Computed values

formula; space group; system; method; remark; result
a free-standing (111) film of 6 cation layers cut from polar orthorhombic (Pca21) ZrO2; -; polar axis c, 1×2 cell, with 2 × (OH⁻ added on the positive face and H⁺ added on the negative face), doped with 2 Y for Zr and 1 O vacancy per 92 Å² cell, dopants in the outermost cation layer at the polarization's negative face; r²SCAN+rVV10; "not checked against measurements; includes a lasting rearrangement of the host"; "mean change on doping in the bond vectors of cation layer 1, counted from the polarization's positive face 0.00 Å; mean change on doping in the bond vectors of cation layer 2, counted from the polarization's positive face 0.00 Å; mean change on doping in the bond vectors of cation layer 3, counted from the polarization's positive face 0.01 Å; mean change on doping in the bond vectors of cation layer 4, counted from the polarization's positive face 0.02 Å; mean change on doping in the bond vectors of cation layer 5, counted from the polarization's positive face 0.10 Å; mean change on doping in the bond vectors of cation layer 6, counted from the polarization's positive face 0.41 Å"
α-quartz silica; P3221; Sn_{Si}-V_{O} associate, global-minimum configuration found for each charge state; HSE; not checked against measurements; "relaxation volume in charge state -1 with the Fermi level at the valence band maximum 11.2 Å3; relaxation volume for q = -1, EF at the CBM -5.6 Å3"